Task: estimate the r2SCAN result for Ti<sub>2</sub>RuRhCo<sub>2</sub>Al<sub>2</sub> [P-4m2, #115].
Answer: DOS near E<sub>F</sub> (about ±0.4 eV) 0.276 states/eV per atom, spin polarization near the Fermi level 90.16 % and largest single-site spin moment (m<sub>max</sub>) 0.885 μB

Q: What does PBEsol give for VIn<sub>15</sub> [C2, #5] (distant pair)?
A: The DOS near E<sub>F</sub> (about ±0.4 eV) is 0.540 states/eV per atom, the spin polarization near the Fermi level is 10.93 %, the net spin magnetic moment per cell is 5.569 μB and the largest single-site spin moment (m<sub>max</sub>) is 2.642 μB.

Q: What does r2SCAN give for Ga substituting for Si (site 1 of 3) in Ti3Mo2Si3C8 [P3m1] (11.1% Ga)?
A: The DOS near E<sub>F</sub> (about ±0.4 eV) is 0.324 states/eV per atom.

Task: estimate the PBEsol result for the Ga<sub>Al</sub> defect in TiRhCuAl [F-43m, #216] (substituted fraction x = 1/8).
Answer: DOS near E<sub>F</sub> (about ±0.4 eV) 0.692 states/eV per atom

Task: estimate the LDA result for Heusler TiCu<sub>2</sub>Al.
Answer: DOS near E<sub>F</sub> (about ±0.4 eV) 0.470 states/eV per atom

Task: estimate the HSEsol result for Pt<sub>4</sub>Au<sub>8</sub>GaSn<sub>11</sub> [C2, #5].
Answer: DOS near E<sub>F</sub> (about ±0.4 eV) 0.309 states/eV per atom

Task: estimate the PBEsol result for the Ni<sub>Al</sub> defect in RuPdGaAl [F-43m, #216] (25% Ni-doped).
Answer: DOS near E<sub>F</sub> (about ±0.4 eV) 0.577 states/eV per atom

Q: What does HSE12s give for the Au<sub>Pt</sub> defect in Ru<sub>4</sub>Pt [P6<sub>3</sub>/mmc, #194] (25% Au-doped)?
A: The DOS near E<sub>F</sub> (about ±0.4 eV) is 0.738 states/eV per atom.